Simulation summary

We ran r2SCAN meta-GGA on Ni3Co2 (I4/mmm, #139) and found that its compression modulus is 222 GPa.
When Ti8Fe3CoIn4 (P1) is calculated with PET-OMat-S (machine-learned potential), the compression modulus is 98 GPa.